- Mg4Au5Al (P4/mmm), (101) surface, 12.7 Å film: DFT (LDA) (remark: doubtful) density of states within about 0.2 eV of the Fermi level 0.292 states/eV per atom
- CaV₂O₅ (Pmmn): DFT (LDA) theoretical widest gap near the Fermi level 2.567 eV, theoretical gap between filled and empty levels 0.283 eV